At the r2SCAN level, an As dangling bond (backed by two Ga and one In) with added H near the interface of Al2O3 on In0.5Ga0.5As(110) (1.0 Å into the In0.5Ga0.5As from interface 2, the lower (110) face of In0.5Ga0.5As against Al2O3) (remark: one site in one model; shallow levels aren't counted; a lower structure may be missing) shows a charge state stable throughout the band gap of In0.5Ga0.5As of 0.00 e.